DFT results

Ge2Si3C2 (space group R3m), at 3 GPa | GFN1-xTB (tight binding) | average DOS within approximately ±0.4 eV of the Fermi level 0.140 states/eV per atom
Pt₂NiZn (space group I4/mmm), ferromagnetic order | HISS | average DOS within approximately ±0.4 eV of the Fermi level 0.194 states/eV per atom | spin polarization near EF -1.59 % | largest on-site spin moment 1.416 Bohr magnetons
ordered PdNiSi₀.₇₅Ge₀.₂₅ (space group I4mm) | DFT-PBEsol | average DOS within approximately ±0.4 eV of the Fermi level 0.192 states/eV per atom | arithmetic mean of the Voigt and Reuss shear moduli 72.28 GPa | E_Hill 193.8 GPa | C11 327.8 GPa | C12 108.2 GPa | C13 152.0 GPa
Hf₃Nb₃Ru₄Ir₂ (space group P4/mmm), in the Hf₃Zr₃Ru₄Ir₂ lattice | r²SCAN-L | average DOS within approximately ±0.4 eV of the Fermi level 1.163 states/eV per atom